Calculated properties

With rev-vdW-DF2, we obtain for Ga2Co (P4/mmm) (biaxially strained by -2% in the (110) plane) an electronic density of states near the Fermi level (within about 0.2 eV) of 0.543 states/eV per atom, a mean Fermi speed of 5.292 10⁵ m/s, a strain energy of 8.725 meV per atom and an average in-plane stress (tensile positive) of -4.652 GPa.